crystal; case; method; remark; total energy (enthalpy under pressure) referenced to AbA BcB stacking [meV per unit cell]; spacing of the atomic planes bounding the van der Waals gap [Å]
WS2 bilayer in the fully eclipsed AA configuration (AbA AbA); P⊥ = 4 GPa, sites bottom → top, anions uppercase; r²SCAN+rVV10; not checked against measurements; 185.48; 3.340